DFT results

Formula; Space group; Method; Result
rock salt strontia; -; r2SCAN; "electrons per atom (filled shells, O 2p) 5.4; band centre from the valence band top (filled shells, O 2p) -0.75 eV"
Sr2Ag3Zn4Al; P-4m2; r2SCAN; "mean Bader basin volume (Sr) 19.7 Å³; mean Bader basin volume (Ag) 25.4 Å³; mean Bader basin volume (Zn) 20.2 Å³; mean Bader basin volume (Al) 17.9 Å³"
PtRh2Mg5; Pbam, #55; r2SCAN; "interband ε2 (0.5 eV) 75; interband ε2 (0.75 eV) 48; interband ε2 (1 eV) 36; interband ε2 (1.25 eV) 27; interband ε2 (1.5 eV) 20; interband ε2 (2 eV) 17"
Co3ZrB2; R-3m, #166; r2SCAN; bulk modulus 262 GPa
C9H7BrO2; P1, #1; r2SCAN+rVV10; "electrons per atom (filled shells, Br 4p) 5.0; band centre from the valence band top (filled shells, Br 4p) -2.26 eV"
Mo6W; I4/mmm, #139; r2SCAN; states at Fermi level with spin-orbit coupling 0.55 per eV per atom
BaPH; R3m; r2SCAN shifted to the HSE06 gap; "calculated onset above band gap 0.48 eV; onset of direct absorption at 10 per μm 2.30 eV; direct absorption at 589 nm 6.1 per μm; efficiency of an ideal solar cell 0.5 μm thick by direct absorption 16.3 %"
ScCaRbF6; Imma, #74; r2SCAN + SOC; "valence spin splitting 0.00 meV; valence spin splitting coefficient α 0.00 eV Å; conduction spin splitting 0.00 meV; conduction spin splitting coefficient α 0.00 eV Å"